| formula | system | method | remark | result |
|---|---|---|---|---|
| clean TiO₂ anatase (101) | ordered monolayer of the phosphonic acid C4H11O3P (R-PO(OH)2 → RPO3H* + H*, R = butyl, H* on a surface anion), 5.17 molecules/nm², 2 per cell | rev-vdW-DF2 | this kind of calculation missed its lab check; such changes were mostly too negative; protons moved, so the layer isn't quite the equation's product | Φ_coated − Φ_uncoated (step in E_vac at zero band bending) -1.51 eV |
| β-Si₃N₄(0001) surface with 6.0 OH/nm² and 6.0 NH/nm² | ordered monolayer of the silanetriol C2H8O3Si (O-H* + R-Si(OH)3 → O-Si(OH)2R* + H2O, R = ethyl), 4 molecules/nm², 2 per cell | r2SCAN+rVV10 on rev-vdW-DF2 geometries | this kind of calculation missed its lab check; such changes were mostly too negative; the silanes aren't cross-linked | Φ_coated − Φ_uncoated (step in E_vac at zero band bending) -1.65 eV |
| unmodified ruthenium (0001) | ordered monolayer of the thiol C11H25NS (R-SH → RS* + ½ H2, R = 11-aminoundecyl), 3.97 molecules/nm², 1 per cell | optB88-vdW on rev-vdW-DF2 geometries | this kind of calculation missed its lab check; such changes were mostly too negative; noisy by about 0.05 eV | work function change upon coating -3.11 eV |
| clean monoclinic WO₃(001) | ordered monolayer of the sulfonic acid C4H10O3S (R-SO3H → RSO3* + H*, R = butyl, H* on a surface anion), 1.84 molecules/nm², 1 per cell | BEEF-vdW on rev-vdW-DF2 geometries | this kind of calculation missed its lab check; such changes were mostly too negative; protons moved, so the layer isn't quite the equation's product | Φ_coated − Φ_uncoated (step in E_vac at zero band bending) -0.86 eV |
| Si(111), with one H on each top Si atom | ordered monolayer of the alkyne C8H6 (Si-H* + R-C≡CH → Si-CH=CHR*, R = phenyl), 3.91 molecules per nm², 2 per cell | rev-vdW-DF2 | this kind of calculation missed its lab check; such changes were mostly too negative | Φ_coated − Φ_uncoated (step in E_vac at zero band bending) -0.93 eV |
| unmodified silver (111) | ordered monolayer of the thiol C10H5F17S (R-SH → RS* + ½ H2, R = 1H,1H,2H,2H-perfluorodecyl), 2.78 molecules/nm², 1 per cell | r2SCAN+rVV10 on rev-vdW-DF2 geometries | this kind of calculation missed its lab check; without the metal adatoms that real thiolates bind; such changes were mostly too negative | work function change upon coating 0.46 eV |
| clean TiN(100) surface | ordered monolayer of the phosphonic acid C18H39O3P (R-PO(OH)2 → RPO3* + H2, R = octadecyl), 3.2 molecules/nm², 2 per cell | r2SCAN+rVV10 on rev-vdW-DF2 geometries | this kind of calculation missed its lab check; such changes were mostly too negative | work function change upon coating 0.91 eV |
| bare α-Al2O3(0001) | ordered monolayer of the carboxylic acid C3H6O2 (R-COOH → RCOO* + H*, R = ethyl, H* on a surface anion), 5.11 molecules per nm², 1 per cell | optB88-vdW on rev-vdW-DF2 geometries | this kind of calculation missed its lab check; such changes were mostly too negative | Φ_coated − Φ_uncoated (step in E_vac at zero band bending) -0.60 eV |